Computed values

Na3Mn2BiO6 (space group C2/m) (pressurized to 15 GPa) was studied in DFT-r2SCAN, where its volume equals 10.8 Å³/atom.
Cu2MnSiS3Se (space group Cm) was studied in PBEsol+DMFT, where its largest lasting moment of a d shell in the paramagnet equals 4.778 μB and its largest instantaneous moment of a d shell equals 4.802 μB.
Within HSEsol, LiFeHfSnO6 (space group R3) (on the lattice of LiFeHfTiO6) is found to have a net magnetic moment of 0.50 μB/atom.
La2PbZrO6 (space group R3) was studied in DFT-PBEsol, where its onset of strong absorption (10 per μm) equals 3.243 eV, its reflectance at 589 nm equals 18.31 %, its refractive index at 589 nm equals 2.496, its extinction coefficient at 589 nm equals 0.000, its refractive index at 193 nm equals 2.110 and its extinction coefficient at 193 nm equals 1.519.
Within DFT-HSE06, Pb4GeS4Se (space group R3m) (in the Sn4GeS4Se lattice) is found to have a computed smallest direct gap of 0.627 eV.
Within DFT-r2SCAN, Ba3Au4In2 (space group C2/m) (uniaxial strain ∥ [010]: -0.8%) is found to have a lattice constant a of 12.58 Å, a lattice constant b of 4.774 Å, a lattice constant c of 9.684 Å, a density of 8.936 g/cm³, a mean distance to the nearest neighbour of 3.003 Å and a shortest distance from Ba to its first shell of neighbours of 3.314 Å.
Nb3CoNi2Si3 (space group P3m1) was studied in DFT-r2SCAN, where its lattice constant a equals 3.817 Å, its lattice constant c equals 10.66 Å, its density equals 6.659 g/cm³ and its mean distance to the nearest neighbour equals 2.370 Å.
When unstrained MoB2 (hexagonal, P6/mmm) is measured, the band gap is 0 eV (metallic, no gap). Within v2-sregTM, α-MoB2 (space group P6/mmm) (+1% uniaxial strain along [1-100], other dimensions held) is found to have a computed band gap of 0.00 eV.
Cs2PdNiH6 (space group P-3m1) was studied in DFT-PBEsol, where its volume equals 16.3 Å³/atom.
ordered W0.25Mo0.75N (space group C2/m) (uniaxial strain ∥ [001]: -2%) was studied in DFT-PBEsol, where its volume equals 9.7 Å³/atom.
Within DFT-HSE06, K4Na2SbBi (space group P-6m2) (-3.6% uniaxial strain along [1-100]) is found to have a mean transverse strain of 0.868 %.
Within PET-OMat-S (machine-learned potential), Hf3TaC2N2 (space group R-3m) is found to have a formation energy of -1.36 eV/atom.